At the ωB97M-V//ωB97X-D3(BJ) level, the gas-phase dissociation TaEtCl3⁺ (rearranged) → TaEtCl2⁺ (rearranged) + Cl (remark: not checked against measurements) shows an E_diss at 0 K of 4.61 eV. At the CCSD(T)//ωB97X-D3(BJ) level, the gas-phase dissociative ionization e⁻ + BiH2 → BiH⁺ + H + 2 e⁻ (remark: not checked against measurements) shows a thermodynamic threshold energy at 0 K of 10.12 eV. According to r2SCAN, Ge migration by the vacancy mechanism in Mo (Im-3m) (path: the lowest for long-range travel, on Mo's site, paired with a vacancy of Mo) (remark: the same calculation in PBEsol missed its lab check) has a migration volume (positive if pressure raises the barrier) of 0.0 Å^3, a biaxial strain sensitivity of the activation energy for migration, (110) plane, tension positive, signed minimum over orientations of -54 meV/%, a dE_m/dε for in-plane biaxial strain, (110) plane (ε > 0 in tension, max. over orientations) of 45 meV/%, a lower limit over orientations of the slope of hopping barrier versus tensile strain, uniaxial loading along [100] of -21 meV/% and a largest (most positive) strain coefficient of the migration energy among orientations, under uniaxial tension along [100] of 10 meV/%. At the r2SCAN level, monoclinic (P21/c) HfO2 with Al on 6.25% of the cation sites and compensating vacancies on 1.56% of the O sites (clamped to the polar phase's (001) plane at +1% biaxial strain, in its own lowest orientation, one quasi-random Hf30Al2O63 cell) (remark: not checked against measurements) shows a shortest edge length of the pseudo-cubic unit cell of 5.060 angstrom, an intermediate pseudo-cubic cell parameter of 5.148 angstrom and a longest pseudocubic lattice constant of 5.296 angstrom. At the scalar-relativistic MP2 level, a neutral La atom interacting with a neutral W atom in vacuum (state: lowest found, energy reference: free atoms) (remark: not checked against measurements; lacks spin-orbit coupling, which matters here; less sure, as one determinant describes the pair poorly) shows an interatomic potential at 2.2 Å of -3.677 eV. At the transition-state theory on ωB97M-V//r²SCAN+rVV10 level, the reaction O-H* + Ru(acac)2(CO)2 → O-Ru(acac)(CO)2* + Hacac (Ru(acac)2(CO)2 = bis(acetylacetonato)dicarbonylruthenium) on β-Si3N4(0001) with 6.0 OH and 6.0 NH per nm² (1.50 nm² cell, gas at 10 Pa) (remark: r2SCAN+rVV10 missed its lab check on sticking probabilities; the saddle may be that of another motion; the slab has a lower form) shows an Arrhenius parameter Ea for the rate constant from the adsorbed state at 250 °C of 1.11 eV, a log10 of the rate constant from the adsorbed state in s⁻¹ at 250 °C of 2.5, a common logarithm of the rate coefficient for the reverse process (per second) at 250 °C of 9.5 and a log10 γ (γ = reaction probability per collision) at 250 °C of -9.1. At the r²SCAN ΔSCF level, a Ga atom (with a share of the trapped electrons; neighbours O at 1.88, 1.88 and 1.93 Å; nearest metal Ga at 2.68 Å; 1.57 Å from the defect) at an O vacancy (charge 0; the missing O was bonded to 2 Ga and 1 Zn; nearest metals Ga at 1.6 Å, Ga at 1.6 Å, Zn at 2.4 Å, Zn at 3.2 Å and Zn at 3.6 Å) in amorphous In-Ga-Zn-O (In:Ga:Zn = 1:1:2) (remark: not checked against measurements; a learned potential made the glass) shows a ΔEB(Ga 2p) with respect to the pristine-film Ga average of -0.35 eV. According to CCSD(T)//PBE0-D3(BJ), the gas-phase reaction Mg(OtBu)2 + H2O → Mg(OH)(OtBu) + tBuOH (remark: not checked against measurements; the saddle lies below the separated products; the reactants first form a complex; the barrier from the reactants' complex may be much higher) has a Δ‡H (one step, 298 K, from separated reactants) of -79.5 kJ/mol. According to r2SCAN, brittle cleavage parallel to the (11-20) crystallographic plane of rhombohedral GeTe (R3m, rhombohedral) (polar rhombohedral structure, cut between atomic planes 2.09 Å apart, with Ge and Te outermost on both sides) (remark: on a k-mesh that may miss the band edges) has a calculated Eg (rigid opening δ = 1.4 Å) of 0.51 eV, a calculated Eg (rigid opening δ = 1.9 Å) of 0.52 eV, a calculated Eg (rigid opening δ = 2.6 Å) of 0.53 eV and a calculated Eg (rigid opening δ = 3.6 Å) of 0.56 eV. At the PBEsol level, trigonal NbHg3F6 (P-31m, trigonal) (structure optimized with r2SCAN) (remark: without dispersion, so weakly bound layers or chains may lie too far apart) shows a ⟨vF⟩ of 15.7 ×10⁵ m/s. At the scalar-relativistic CCSD(T) level, a neutral Mn atom interacting with a neutral Re atom in vacuum (lowest state identified, atoms colliding head-on, vs. initial relative kinetic energy) (remark: not checked against measurements; lacks spin-orbit coupling, which matters here) shows a r_min at 10 eV of 1.465 angstrom and a r_min at 30 eV of 1.273 angstrom. According to r²SCAN+rVV10, the reaction SiH2CH3* + H* → SiH2* + CH4(g) (elimination from an adsorbed fragment; the group's CH3 leaves with the other site's H) at two bonded surface atoms (Si-SiH2CH3 and Si-H) on otherwise saturated H/Si(110) surface (1.25 nm² supercell) has a zero-point correction to the activation barrier of -0.08 eV. At the r²SCAN+rVV10//rev-vdW-DF2 level, the loss of one Cl atom from adsorbed BCl2 to the Rh(111) surface, leaving BCl* and Cl* (remark: not checked against measurements; the slab's lower magnetic state isn't used) shows a ΔE of reaction with adsorbates at infinite separation of -1.03 eV. According to r2SCAN, cation-deficient wurtzite Al0.75Sc0.25N with 2.08% of cation sites vacant to compensate Si on 6.25% of cation sites ((0001) film, -1% biaxial strain, one Al32Sc12Si3N48 SQS) (remark: not checked against measurements) has a basal-plane static dielectric constant at fixed strain of 9.18 and a static dielectric tensor component ε33 at fixed strain of 11.82. According to HISS, Sn substituting for Zn, with H added, near the a-Al2O3/a-InGaZn4O7 interface (6.8 Å deep in a-InGaZn4O7, measured from interface 1) (remark: one site in one model; the glass itself may hold the carrier; the same calculation in HSE06 missed its lab check) has a defect level (+3/+1) above EV of a-InGaZn4O7 of 2.90 eV. According to r2SCAN, C on O's site next to Zr on Al's site in α-Al2O3 (R-3c) (charge -1, C1 symmetry, atom: the defect's C, with 3 Al and 1 Zr as neighbours) has a highest single-atom vibrational wavenumber with all other atoms frozen of 980 cm^-1, a middle principal Einstein frequency of the atom with the rest of the lattice held fixed of 828 cm^-1 and a single-atom vibrational frequency in the softest direction with all other atoms frozen of 601 cm^-1. At the rev-vdW-DF2//r²SCAN+rVV10 level, F-adsorbed diamond(100) (θ = 2.0 F/nm², clean starting surface: 2×1, symmetric dimers) (1.01 nm² surface cell) (remark: r2SCAN+rVV10 missed its lab check on level shifts; r2SCAN+rVV10's magnetism here may be an artefact) shows a shift of the vacuum level from the unmodified surface, relative to the potential deep in the slab of 0.24 eV. At the r²SCAN + T-matrix and Boltzmann transport level, Al on the In site (Al_In) in rhombohedral GaInZnO4 (R3m, rhombohedral) (ordered structural model, uncharged defects at 1 × 10²⁶ m⁻³, orientation-averaged) (remark: this method missed its lab check; the real, disordered material conducts heat much less well; probably a little high, from the phonon mesh) shows a reduction in lattice thermal conductivity at 300 K of 7.6 % and a defect contribution to the thermal resistivity at 300 K of 3.3 m K/kW. At the r²SCAN+rVV10 level, the reaction Si-N + H2O → Si-OH + H-N of one molecule with one Si-N bond in hydrogenated amorphous silicon carbonitride (SiCN:H) with 39% H (modelled as Si36N22C28H54) (at one 1.77 Å bond picked as typical, with the attacked Si bonded to 1 N and 3 C, and the leaving N to 3 Si at angles of 113° and 119° to the bond) (remark: not checked against measurements; the glass is a bond-switching model) shows an encounter complex energy relative to the infinitely separated molecule and glass of -0.47 eV. At the r2SCAN level, wurtzite ZnO alloyed with Mg at 16.7% of the cation sites (stress-free, one Zn40Mg8O48 SQS, homogeneous ferroelectric reversal along the path through the layered-hexagonal nonpolar reference) (remark: not checked against measurements) shows an energy barrier to polarisation reversal, ΔEb of 87.9 meV per formula unit and an energy of the switched state relative to the initial state, with the dopant sites unchanged of -0.1 meV per formula unit. At the HSE06 (relaxed in HSE06) level, nitrogen substituting for oxygen in amorphous indium gallium zinc oxide (In:Ga:Zn = 10:1:1) (3-fold O site, pre-defect bonds to In of 2.01/2.12/2.14 Å) (remark: a learned potential made the glass; not checked against measurements, and a related check on crystals missed; the RPA puts such levels lower in energy; one site in one model) shows a (+/-) thermodynamic transition level below the conduction band edge of 0.45 eV. According to PBEsol on r²SCAN geometries, the recoil ejection of SiH from the surface of (2×1)-reconstructed Si0.5Ge0.5(100) surface with every dimer atom capped by a single H (COM kick to SiH along the outward normal, 3 Si-Ge bonds to slab, group's Si at depth 1.47 Å from topmost atom, A_cell = 1.22 nm², T = 0 K) (remark: not checked against measurements) has an energy to remove a neutral SiH fragment to infinity without any relaxation of 6.53 eV. According to CCSD(T)//ωB97X-D3(BJ), the gas-phase dissociation Zr(NMe2)(OH) → Zr(OH) + NMe2 (remark: not checked against measurements; a ground state's spin is unsure) has a bond dissociation energy D_0 of 3.73 eV. According to harmonic transition-state theory on rev-vdW-DF2, the bond scission of adsorbed Al(C2H5)3 that gives Al(C2H5)2* and C2H5* on the Al-terminated (110) surface of Al3Ti (remark: this method missed its lab check on barriers; it probably has a faster way to split; no saddle, as the path falls straight to the products; a reactant or product has no intact minimum; further bonds break past the saddle) has a log10 kb (s⁻¹ per site, unit coverages) at 300 °C of 9.8.